Computed values

With DFT (r2SCAN), we obtain for Sr₂OsO₅ (space group No. 15) a largest atomic moment of 0.78 μB, a magnetisation of 0.00 T and a lead of parallel spins over the best other order of -49 meV per magnetic atom.
Calculations on CsNaFe₂S₄ (space group No. 4) with DFT (r2SCAN) yield a largest atomic moment of 3.39 μB, a magnetisation of 0.00 T and a lead of parallel spins over the best other order of -544 meV per magnetic atom.
Calculations on BaP4 (space group I-4m2) with r2SCAN+rVV10 yield a net moment of 0.0 μB/atom.
Calculations on NiNbS₂ (space group No. 186) with DFT (r2SCAN) yield a bulk modulus of 143 GPa.
With hybrid DFT (HSE06), we obtain for LuOCl (space group No. 59) a volume of 23 Å³/atom.
With DFT-PBE, we obtain for CuBe₂Cr₃O₁₂ (space group No. 5) a net moment of 0.1 μB/atom.
With r2SCANh, we obtain for RbMg₂Se₂Br (space group No. 44) a net moment of 0.0 μB/atom.
When Ni3S2 (R32) is measured, the formation enthalpy is -203 kJ/mol (trigonal, 298 K). Calculations on rhombohedral Ni₃S₂ with DFT (r2SCAN) yield an energy of formation of -0.4 eV/atom.